compound & space group & system & method & calculated bandgap energy [eV] & expt. \\
\hline
cubic barium fluoride & Fm-3m, no. 225 & (110) slab, film thickness 6.5 Å & DFT-PBEsol & 5.50 & bulk BaF2 (Fm-3m): band gap 10.5 eV \\